tetragonal BaNi2P4(101) surface, outermost layer NiP, subsurface 2 P; r²SCAN; electron work function: 5.02 eV